DFT results

* orthorhombic Pd6Ag5Bi (space group Cmmm, #65): r2SCAN mean interband ε2 from 800 to 2500 nm 39
* orthorhombic Pd2PtAg5 (space group Immm, #71): r2SCAN mean interband ε2 from 800 to 2500 nm 33
* orthorhombic Pt2Cu5Ga (space group Pbam, #55): r2SCAN mean interband ε2 from 800 to 2500 nm 53
* tetragonal TiPt7 (space group I4/mmm, #139): r2SCAN mean interband ε2 from 800 to 2500 nm 76
* hexagonal PtZn2Ga (space group P6_3/mmc, #194): r2SCAN mean interband ε2 from 800 to 2500 nm 14
* orthorhombic CeRuIn2 (space group Cmcm, #63): r2SCAN mean interband ε2 from 800 to 2500 nm 27
* tetragonal FeRh2Pt (space group I-4m2, #119): r2SCAN mean interband ε2 from 800 to 2500 nm 67
* hexagonal LiLaBi (space group P6_3/mmc, #194): r2SCAN+rVV10 mean interband ε2 from 800 to 2500 nm 17
* orthorhombic YRhSn2 (space group Cmcm, #63): r2SCAN mean interband ε2 from 800 to 2500 nm 25
* hexagonal Zr2SbAs (space group P6_3/mmc, #194): r2SCAN mean interband ε2 from 800 to 2500 nm 33
* tetragonal Ag4Au4Ge (space group I4/mmm, #139): r2SCAN mean interband ε2 from 800 to 2500 nm 48
* hexagonal Yb3AuIn3Ge2 (space group P-62m, #189): r2SCAN mean interband ε2 from 800 to 2500 nm 30
* hexagonal ScAlSi (space group P-62m, #189): r2SCAN mean interband ε2 from 800 to 2500 nm 41
* Y3Al3Ge2 (space group Cmcm): r2SCAN mean interband ε2 from 800 to 2500 nm 27
* tetragonal Ti4MoCo3 (space group P4/mmm, #123): r2SCAN mean interband ε2 from 800 to 2500 nm 34
* LaNiC (space group P-1): r2SCAN mean interband ε2 from 800 to 2500 nm 13
* trigonal La3Rh4Bi2Sb2 (space group P-3m1, #164): r2SCAN mean interband ε2 from 800 to 2500 nm 28
* Ta3VRu2 (space group P4/mmm): r2SCAN mean interband ε2 from 800 to 2500 nm 45
* tetragonal TbNiBC (space group P4/nmm, #129): r2SCAN mean interband ε2 from 800 to 2500 nm 21
* trigonal Ca2In3Ga (space group P3m1, #156): r2SCAN mean interband ε2 from 800 to 2500 nm 14
* tetragonal Mg2PtAg (space group P4/mmm, #123): r2SCAN mean interband ε2 from 800 to 2500 nm 25
* tetragonal TiNi9Si2 (space group P4/mmm, #123): r2SCAN mean interband ε2 from 800 to 2500 nm 52
* Pt4Cu3Ga (space group I4/mmm): r2SCAN mean interband ε2 from 800 to 2500 nm 33
* monoclinic Sc4SiSeS2 (space group P2/m, #10): r2SCAN mean interband ε2 from 800 to 2500 nm 9.2
* HfZrPt4Al2 (space group P-6m2): r2SCAN mean interband ε2 from 800 to 2500 nm 14
* ZrNb3B4 (space group Pmm2): r2SCAN mean interband ε2 from 800 to 2500 nm 31
* Y2Ir5GaB2 (space group P4/mbm): r2SCAN mean interband ε2 from 800 to 2500 nm 23
* tetragonal LaMg2Ge2 (space group P4/mmm, #123): r2SCAN mean interband ε2 from 800 to 2500 nm 20
* Ti5NbIr6 (space group Immm): r2SCAN mean interband ε2 from 800 to 2500 nm 30
* orthorhombic BaLa2Te3 (space group Immm, #71): r2SCAN+rVV10 mean interband ε2 from 800 to 2500 nm 4.3
* hexagonal ZrTa2 (space group P6_3/mmc, #194): r2SCAN mean interband ε2 from 800 to 2500 nm 49
* monoclinic Cu3GeSe3S (space group Cm, #8): r2SCAN mean interband ε2 from 800 to 2500 nm 5.8